SCAN gives Ag2HgCl2Br2 (C2) (shear strain of +2.25% between the [001] and [010] directions) a calculated min. direct gap of 1.481 eV.